Calculations on SiSbH in P3̄m1, trigonal with r2SCAN+D4 yield a sliding energy barrier of 1.59 meV Å⁻² and an interlayer slip barrier (harder-to-shear interface if there are two) of 2.78 meV Å⁻².
With r2SCAN+rVV10, we obtain for Ge9Te2 in P-4m2 a B_0 of 42 GPa.
With r2SCAN+U, we obtain for VMg₂O₄ in I4₁/amd, tetragonal a formation enthalpy of -2.8 eV per atom.
With r²SCAN, we obtain for the (102) surface of Mn3Co4Al in I4/mmm an E_vac − E_F of 4.0 eV.
Calculations on hexagonal Laves phase Be₂Mo with r²SCAN yield a shear modulus of elasticity of 163 GPa and an E of 387 GPa.
Calculations on Mo₃K₇O₁₃ in P1̄, triclinic with r2SCAN+U yield a B_0 of 25 GPa.
With r²SCAN, we obtain for Ni₄ScLa₃ in Pmm2, orthorhombic a magnetic moment of 0.0 μB per atom.
Calculations on Co₅Ni₁₀O₁₆ in C2, monoclinic with r2SCAN+U yield a volume of 10 A^3/atom.
With r²SCAN, we obtain for Rh₃Mn₄Te₄ in R3m, rhombohedral a magnetic moment of 1.6 μB per atom.
Calculations on Ga₄Mg₇PbAg₄Se₁₆ in P4̄, tetragonal with DD-r2SCANH with spin-orbit coupling yield a calculated band-gap energy of 1.8 eV.
With r2SCAN+rVV10, we obtain for Bi₂LiNaSe₄ in R3m, rhombohedral a formation enthalpy of -0.8 eV per atom.
With r2SCAN+rVV10, we obtain for IrBaSb₂ in Cmcm, orthorhombic a crystallographic density D_x of 8.78 g/cc, a signed distance to the hull of all other phases (positive above) of -2 meV/atom, a cohesive energy of 4.61 eV per atom and an electronic DOS g(E_F) of 0.38 per eV per atom.
Calculations on Cs₂Ge₂O₃ in I2₁3, cubic with r2SCAN+rVV10 yield a shear modulus of elasticity of 19 GPa and an E of 49 GPa.
With RPBE, we obtain for the Os₂ThSi (010) surface in Cmcm, orthorhombic (remark: on the Th side of (010), next to Th, at a higher saddle than the lowest, with the bond at 1.19 Å) a N₂ dissociation TS energy (RPBE) of 0.05 eV.
With r²SCAN, we obtain for Ni11Pd6Au4 in C2/m (remark: the magnetic order is undecided) a magnetic moment of 0.5 μB per atom.
Calculations on N substituting for O in HfAu₂MgO₄ in P2/m, monoclinic with the study of a defect (r2SCAN, against HSE06's band edges) yield a formation energy of the defect with the Fermi level at mid-gap, under growth conditions that favour it of 3.59 eV.
Calculations on the (010) surface of B4As3P in Pmn21 with r²SCAN yield an E_vac − E_VBM of 4.9 eV.
Calculations on the CrLiSiO₄ (010) surface in Pnma, orthorhombic with r²SCAN (remark: may be polar) yield a surface energy γ of 1.4 J/m2.
Calculations on the BiBa₂ (112) surface in I4/mmm, tetragonal with r2SCAN+rVV10 yield a surface energy γ of 0.5 J/m2.
Calculations on the TiZr₄Ge₃ (100) surface in I4/mcm, tetragonal with r²SCAN yield a surface energy γ of 1.9 J/m2.
Calculations on a missing O atom in ordered Mg₀.₇₅Zn₀.₂₅O in Cm, monoclinic with the study of a defect in DD-RSH-CAM (with r2SCAN's lattice and size correction) yield a DD-RSH-CAM energy separation between the deepest defect level and the nearer of the VBM and CBM of 2.57 eV and an E_C − E_D of the anion vacancy (DD-RSH-CAM) of 2.42 eV.
With HSE06+D3, we obtain for barium diselenide in P6₃/mmc, hexagonal a formation enthalpy of -1.4 eV per atom.
Calculations on GaOF in P-3 with r2SCAN+rVV10 yield a volume of 11 A^3/atom.
Calculations on lanthanum tantalum oxynitride in Pna2₁, orthorhombic with r²SCAN yield a formation enthalpy of -2.2 eV per atom.